otherwise H-covered Si(001)-2×1, reaction SiHCl3(g) → SiCl3* + H* (dissociative adsorption) at the two atoms of one dimer (bare Si and bare Si), 2.36 nm² cell
functional: r2SCAN+rVV10
remark: not checked against measurements
adsorption energy before reaction (negative if bound): -0.36 eV
reaction energy from separated reactants to product: -2.56 eV